KFeAs2O7 (P-1): calculated and measured properties

### Density
| source | value | notes |
|---|---|---|
| experiment | 3.799 g/cm³ | single crystal, calculated from X-ray cell, X-ray diffraction |
| r²SCAN+rVV10 | 3.88 g/cm³ | calculated |
| r²SCAN+U | 3.77 g/cm³ | calculated |